First-principles data

formula & space group & theory & result \\
\hline
Pr$_6$Si$_4$S$_{17}$ & P$\bar{1}$ & r²SCAN shifted to the HSE06 gap & n (λ = 589 nm, E at 37° to a) 2.46; real part of the refractive index at 589 nm with the electric field 42° off the b axis 2.50; principal refractive index at 589 nm (axis inclined 28° to c) 2.53 \\
RbTlSiTe$_2$S & C2/m & r²SCAN+rVV10 shifted to the HSE06 gap & refractive index n$_b$ at 589 nm 2.77; principal refractive index at 589 nm (axis inclined 22° to c) 2.81; n (λ = 589 nm, E at 15° to a) 2.90 \\
CsRb2BP2 & C2/c & r²SCAN+rVV10 shifted to the HSE06 gap & principal refractive index at 589 nm (axis inclined 51° to c) 2.06; refractive index n$_b$ at 589 nm 2.07; n (λ = 589 nm, E at 30° to a) 2.94 \\
C$_{12}$H$_{20}$N$_{14}$Ni & P$\bar{1}$ & r²SCAN+rVV10 shifted to the HSE06 gap & n (λ = 589 nm, E at 47° to a) 1.66; real part of the refractive index at 589 nm with the electric field 44° off the b axis 1.75; refractive index at 589 nm in another direction 47° from the a axis 2.13 \\